Simulation summary

[r2SCAN] Pt5Cu4 in I4/mmm: lowest zone-center optical phonon frequency (negative if imaginary) = 79.05 cm^-1